formula, symmetry, system, functional, computed energy band gap [eV]
MgZn₂Se₃, "I4̄m2, tetragonal", -3% (001) biaxial strain, RS-DDH, 2.9
LuSbO₄, "C2/c, monoclinic", -, hybrid DFT (HSE06), 4.1